First-principles data

Q: What does optB88-vdW+SOC give for VFeCoGa (F-43m)?
A: The net moment is 0.3 μB/atom.

Q: What does WC give for MgVO2 (C2/m, #12)?
A: The net moment is 0.0 μB/atom.

Task: estimate the DFT (LDA) result for ZrMn2Co2Cu (Imm2) (remark: not the ground state).
Answer: net moment 0.5 μB/atom

Task: estimate the DFT (LDA) result for MnFe2Ni (I4/mmm, #139) ((001) biaxial strain, ε = +1%) (remark: doubtful).
Answer: net moment 0.5 μB/atom